At the r²SCAN ΔSCF level, the nearest metal to an H on metal at interstitial H (charge -1) in amorphous indium zinc oxide with an atomic In:Zn ratio of 1:2 (remark: not checked against measurements; a learned potential made the glass; some sites may ionize in a larger cell; some sites aren't minima in HSE06; some sites include a lasting rearrangement of the glass; most sites probably have a lower form) shows a scatter (1σ) of the core-level Zn 2p binding-energy shift (over 24 sites where that is Zn) of 0.22 eV.